| Formula | Case | Theory | Remark | Energy of the transition state relative to the neutral passivated site alone and H2 in the gas [eV] |
|---|---|---|---|---|
| Ge3≡Ge• dangling bond near the HfO₂/Ge(001) interface | 0.7 Å into the Ge from interface 2, the lower (001) face of Ge against HfO2, total charge 0, reaction: Ge-H + H′2 → Ge-H′ + HH′ | HISS | one path at one site in one model; an end point may not be fully relaxed; more than one step, with one saddle converged; not checked against measurements | 1.51 |